Calculated properties

transition-state theory on CCSD(T)//PBE0-D3(BJ) run on gas-phase reaction Hf(NMe2)3(OiPr) → Hf(NMe2)3(OH) + propene (remark: not checked against measurements) finished: decadic logarithm of k∞ in s⁻¹ at a temperature of 200 °C = -17.2, decadic logarithm of k∞ in s⁻¹ at a temperature of 300 °C = -11.8, decadic logarithm of k∞ in s⁻¹ at a temperature of 400 °C = -8.0
transition-state theory on r²SCAN-D4//PBE0-D3(BJ) run on gas-phase reaction SnCl3(OiPr) → SnHCl3 + Me2CO (remark: not checked against measurements) finished: decadic logarithm of k∞ in s⁻¹ at a temperature of 200 °C = -5.8, decadic logarithm of k∞ in s⁻¹ at a temperature of 300 °C = -2.5, decadic logarithm of k∞ in s⁻¹ at a temperature of 400 °C = -0.1
transition-state theory on r²SCAN-D4//PBE0-D3(BJ) run on gas-phase reaction Zr(OtBu)4 → Zr(OH)(OtBu)3 + Me2C=CH2 (remark: not checked against measurements) finished: decadic logarithm of k∞ in s⁻¹ at a temperature of 200 °C = -12.7, decadic logarithm of k∞ in s⁻¹ at a temperature of 300 °C = -8.3, decadic logarithm of k∞ in s⁻¹ at a temperature of 400 °C = -5.1
transition-state theory on r²SCAN-D4//PBE0-D3(BJ) run on gas-phase reaction InMe2(StBu) → InMe2(SH) + Me2C=CH2 (remark: not checked against measurements) finished: decadic logarithm of k∞ in s⁻¹ at a temperature of 200 °C = -7.9, decadic logarithm of k∞ in s⁻¹ at a temperature of 300 °C = -3.9, decadic logarithm of k∞ in s⁻¹ at a temperature of 400 °C = -1.1
transition-state theory on ωB97M(2)//PBE0-D3(BJ) run on gas-phase reaction InCl2(NiPr2) → InHCl2 + iPrN=CMe2 (remark: not checked against measurements) finished: decadic logarithm of k∞ in s⁻¹ at a temperature of 200 °C = -2.8, decadic logarithm of k∞ in s⁻¹ at a temperature of 300 °C = 0.0, decadic logarithm of k∞ in s⁻¹ at a temperature of 400 °C = 1.9
transition-state theory on ωB97M(2)//PBE0-D3(BJ) run on the gas-phase reaction InCl2(OEt) → InCl2(OH) + C2H4 (remark: not checked against measurements) finished: decadic logarithm of k∞ in s⁻¹ at a temperature of 200 °C = -14.6, decadic logarithm of k∞ in s⁻¹ at a temperature of 300 °C = -9.7, decadic logarithm of k∞ in s⁻¹ at a temperature of 400 °C = -6.2
transition-state theory on CCSD(T)//PBE0-D3(BJ) run on gas-phase reaction Pb(NEtMe)2 → Pb(NHMe)(NEtMe) + C2H4 (remark: not checked against measurements) finished: decadic logarithm of k∞ in s⁻¹ at a temperature of 200 °C = -13.8, decadic logarithm of k∞ in s⁻¹ at a temperature of 300 °C = -9.0, decadic logarithm of k∞ in s⁻¹ at a temperature of 400 °C = -5.6
transition-state theory on PBE0-D3(BJ) run on gas-phase reaction Zr(NMe2)3(NEt2) → Zr(NHEt)(NMe2)3 + C2H4 (remark: not checked against measurements) finished: decadic logarithm of k∞ in s⁻¹ at a temperature of 200 °C = -16.3, decadic logarithm of k∞ in s⁻¹ at a temperature of 300 °C = -11.1, decadic logarithm of k∞ in s⁻¹ at a temperature of 400 °C = -7.5
transition-state theory on r²SCAN-D4//PBE0-D3(BJ) run on gas-phase reaction SiH3Me → SiH2 + CH4 (remark: not checked against measurements) finished: decadic logarithm of k∞ in s⁻¹ at a temperature of 200 °C = -17.4, decadic logarithm of k∞ in s⁻¹ at a temperature of 300 °C = -11.9, decadic logarithm of k∞ in s⁻¹ at a temperature of 400 °C = -8.1
transition-state theory on r²SCAN-D4//PBE0-D3(BJ) run on the gas-phase reaction InH2(OEt) → InH + EtOH (remark: not checked against measurements) finished: decadic logarithm of k∞ in s⁻¹ at a temperature of 200 °C = -5.0, decadic logarithm of k∞ in s⁻¹ at a temperature of 300 °C = -1.8, decadic logarithm of k∞ in s⁻¹ at a temperature of 400 °C = 0.4
transition-state theory on r²SCAN-D4//PBE0-D3(BJ) run on gas-phase reaction Ga(NiPr2)3 → Ga(NHiPr)(NiPr2)2 + propene (remark: not checked against measurements) finished: decadic logarithm of k∞ in s⁻¹ at a temperature of 200 °C = -15.1, decadic logarithm of k∞ in s⁻¹ at a temperature of 300 °C = -10.2, decadic logarithm of k∞ in s⁻¹ at a temperature of 400 °C = -6.6
transition-state theory on r²SCAN-D4//PBE0-D3(BJ) run on gas-phase reaction Sc(nPr)3 → ScH(nPr)2 + propene (remark: not checked against measurements; the saddle lies below the separated products) finished: decadic logarithm of k∞ in s⁻¹ at a temperature of 200 °C = 5.3, decadic logarithm of k∞ in s⁻¹ at a temperature of 300 °C = 6.7, decadic logarithm of k∞ in s⁻¹ at a temperature of 400 °C = 7.7